Simulation summary

RPBE ΔSCF on r2SCAN+rVV10 geometries gives a surface Ag atom (bonded to 9 Ag, and to Cl and Mo of the adsorbate; level with the adsorbate-free surface's top heavy atom) beside the adsorbed product of the step MoCl5 → MoCl4* + Cl* on pristine Ag(111) (adsorption density 0.87 nm⁻²) (remark: its lab check passed, but had no case like this; may be in another magnetic state; the product may have lower forms) an E_B(Ag 3d5/2) (E_F = 0, calibrated to one experimental line) of 367.17 eV and an Ag 3d5/2 CLS relative to the substrate component of -1.14 eV.